DFT results

compound, space group, case, method, remark, "Hf's donor level below the conduction-band bottom, by HSE06 [eV]", "defect's deepest level by HSE06, from the nearer band edge [eV]"
ZnGaAl₂SiN₅, No. 4, Hf-for-Al substitution, a hydrogen-like model (on r2SCAN's band mass), a hydrogen-like estimate, 0.05, 0.05